We ran HSE06-D3(BJ)//r²SCAN+rVV10 on the reaction Ge-O-H* + SiCl4 → Ge-O-SiCl3* + HCl (next cycle's ligand exchange; following O-H* + GeCl4 → O-GeCl3* + HCl and then O-GeCl3* + H2O → O-GeCl2(OH)* + HCl and then O-GeCl2(OH)* + H2O → O-GeCl(OH)2* + HCl and then O-GeCl(OH)2* + H2O → O-Ge(OH)3* + HCl; the grafted Ge is bonded to one O of the surface) on SiO₂(101) (α-cristobalite, 4.9 single silanols/nm²) (computational cell spanning 1.63 nm^2) (remark: not checked against measurements) and found that its energy change on reactant adsorption (adsorbed minus separated) is -0.50 eV, its reaction energy from separated reactants to separated products is -0.48 eV, its E(separated products) − E(separated reactants) at the best site found is -0.59 eV, its energy of the adsorbed products relative to the separated reactants, prior to desorption is -0.78 eV and its ΔE_des (gaseous product) is 0.30 eV.

We ran HSE06-D3(BJ)//r²SCAN+rVV10 on the etch step H2O2(g) → H2O (near the surface, with no covalent bond to it) + O (on a further Si), with the surface's Si-Si parted, and Si-H formed (the first reaction of H2O2 near the Si-Si back bond of (*Si)3Si(OH)) on hydrogen-terminated silicon (111) with one Si-H bond per top-layer atom (lateral cell size: 1.15 nm²) (remark: not checked against measurements) and found that its energy change on adsorption of the intact reactant (negative if bound) is -0.41 eV and its energy of the product state with respect to the non-interacting reactants is -3.06 eV.